Calculations on Au2GeP2 (space group Cmcm, orthorhombic) with DFT-PBEsol (remark: doubtful: it includes the strain energy of another functional's geometry) yield a heat of formation of 0.0 eV atom⁻¹.
Calculations on Ta2VCN2 (space group Pm) with DFT (LDA) (remark: doubtful: it includes the strain energy of another functional's geometry) yield a heat of formation of -1.0 eV atom⁻¹.
Calculations on Cd2BiCl (space group R3m, rhombohedral) with r2SCAN+D4 (remark: doubtful: it includes the strain energy of another functional's geometry) yield a heat of formation of -0.3 eV atom⁻¹.
With DFT-PBE, we obtain for HfSiO4 (hafnium(IV) silicate) (space group P2, monoclinic) a heat of formation of -3.0 eV atom⁻¹. In the lab, HfSiO4 (hafnon (zircon structure), I41/amd) shows a formation enthalpy of -2050.6 kJ/mol (298 K, drop solution calorimetry).
Calculations on W7Cr (space group C2/m, monoclinic) with RPBE yield a heat of formation of 0.0 eV atom⁻¹.
Calculations on BaAl2HfO6 (space group P4/mmm, tetragonal) with DFT-PBEsol yield a heat of formation of -3.0 eV atom⁻¹.
Calculations on zincblende tantalum(IV) carbide with DFT-r2SCAN yield a heat of formation of -0.3 eV atom⁻¹. As measured, TaC (Fm-3m) has a formation enthalpy of -146.5 kJ/mol (298 K).
Calculations on Co4NiSi10 (space group I4/mmm, tetragonal) with DFT-PBEsol yield a heat of formation of -0.6 eV atom⁻¹.
With SevenNet-l3i5 (machine-learned potential), we obtain for La2Au4CdGe (space group R-3m, rhombohedral) (remark: doubtful: it relaxed to a cell whose proportions differ from the given one's by over 8%) a heat of formation of -0.7 eV atom⁻¹.
Calculations on Sr3Ti2SnO9 (space group P4/mmm) with DFT-PBEsol yield a heat of formation of -2.9 eV atom⁻¹.
Calculations on ordered Cs0.5Rb0.5PbCl3 (space group P4/mmm, tetragonal) with DFT-PBEsol yield a heat of formation of -1.5 eV atom⁻¹.
With SevenNet-l3i5 (machine-learned potential), we obtain for ordered Ge1.5Si1.5N4 (space group R-3m, rhombohedral) a heat of formation of -0.5 eV atom⁻¹.
Calculations on PtPdNi2Si2Ge2 (space group Pm, monoclinic) with DFT (LDA) (remark: doubtful: it includes the strain energy of another functional's geometry) yield a heat of formation of -0.5 eV atom⁻¹.
With DFT-PBE, we obtain for Na4SiCS6 (space group C2, monoclinic) a heat of formation of -0.8 eV atom⁻¹.
Calculations on Al8P2Bi3Sb3 (space group P3m1, trigonal) with DFT-r2SCAN yield a heat of formation of -0.2 eV atom⁻¹.
Calculations on TiInP2 (space group P4/mmm, tetragonal) with DFT-r2SCAN yield a heat of formation of -0.5 eV atom⁻¹.
Calculations on ScYN2 (space group P4/mmm, tetragonal) with DFT-PBEsol yield a heat of formation of -1.9 eV atom⁻¹.
Calculations on PbTiO3 (lead(II) titanate) (space group R3m, rhombohedral) with SevenNet-l3i5 (machine-learned potential) yield a heat of formation of -2.3 eV atom⁻¹. Measurements on PbTiO3 (P4mm) find a formation enthalpy of -1195 kJ/mol (298 K).
Calculations on NaP (sodium monophosphide) (space group P4/mmm, tetragonal) with LDA+SOC (remark: doubtful: it includes the strain energy of another functional's geometry) yield a heat of formation of -0.1 eV atom⁻¹.
With DFT-PBE, we obtain for SnSSe (space group R3m, rhombohedral) (remark: doubtful: it includes the strain energy of another functional's geometry) a heat of formation of 0.0 eV atom⁻¹.
Calculations on C15 CaIr2 with DFT-PBEsol yield a heat of formation of -0.4 eV atom⁻¹.
With DFT-r2SCAN, we obtain for Mg2SnSe3 (space group P-3m1, trigonal) a heat of formation of -1.1 eV atom⁻¹.
With DFT-PBE, we obtain for CdIn2SnSb4 (space group Cm) (remark: doubtful: it includes the strain energy of another functional's geometry) a heat of formation of 0.0 eV atom⁻¹.
With DFT-r2SCAN, we obtain for ordered Hf0.5Ti0.5WO4 (space group Cmm2, orthorhombic) (remark: doubtful: it includes the strain energy of another functional's geometry) a heat of formation of -2.7 eV atom⁻¹.
With DFT-PBEsol, we obtain for Fe2OS (space group C2/m, monoclinic) a heat of formation of -0.5 eV atom⁻¹.
Calculations on Hg2ZnSe3 (space group C2, monoclinic) with r2SCAN+D3(BJ) (remark: doubtful: it includes the strain energy of another functional's geometry) yield a heat of formation of -0.4 eV atom⁻¹.
With AM05, we obtain for PbTaGe2 (space group Pmm2) a heat of formation of 0.7 eV atom⁻¹.
Calculations on TaNb2P3 (space group P-3m1, trigonal) with MACE-MPA-0 (machine-learned potential) yield a heat of formation of -0.6 eV atom⁻¹.
Calculations on ScCuMn2S4 (space group P4/mmm, tetragonal) with SevenNet-0 (machine-learned potential) (remark: doubtful: it relaxed to a cell whose proportions differ from the given one's by over 8%) yield a heat of formation of -0.6 eV atom⁻¹.
With PET-OMat-S (machine-learned potential), we obtain for Al3AsSb2 (space group P3m1, trigonal) a heat of formation of -0.2 eV atom⁻¹.
With DFT-PBE, we obtain for WFe2B3 (space group Amm2) a heat of formation of -0.3 eV atom⁻¹.
Calculations on Ti2PtAl5 (space group P2, monoclinic) with PET-OMat-S (machine-learned potential) yield a heat of formation of -0.4 eV atom⁻¹.